Formula; Symmetry; Functional; Bulk modulus [GPa]
Al2GaCo3; P4/mmm; MACE-MPA-0 (machine-learned potential); 186
BaMnAl3; Pm-3m; DFT-PBEsol; 73
Hg3CdCa4Ge4; I-42m; PET-OMat-S (machine-learned potential); 47
Rh2YB2C; Fmmm; PET-OMat-S (machine-learned potential); 192
Sc2Mg3SiO8; Cm; rigid-ion Morse (force field); 164
ZrBrClI2; C2; PET-OMat-S+D3(BJ) (machine-learned potential); 10
SnZn3Pd4La4; Pm; DFT-PBEsol; 85
Rb2Li4Ac2BiSb3; Cm; DFT-HSE06; 25
NiCs2Cl5; I4mm; DFT-r2SCAN; 12
Zn8CuCo3Mn4; Fmmm; SevenNet-0 (machine-learned potential); 90
Al2Pd4TiHf; P-6m2; DFT-PBEsol; 167
InCo8; I4/mmm; DFT-PBEsol; 202